First-principles data

4H-SiC (P63mc), Cl on C's site next to interstitial N, 4H polytype, charge -1, spin 1/2, on the hexagonal site of C, about Cs symmetry, nucleus: C with 4 Si at 1.88 to 1.89 Å, 3.54 Å from the atom with the most spin, mean of 2 alike by r²SCAN on HSE06 geometries (remark: in a test radical the isotropic part was over 25% off the all-electron value) -> isotropic ¹³C hyperfine coupling a 23.5 MHz, axial ¹³C hyperfine coupling b (A∥ = a + 2b) 0.23 MHz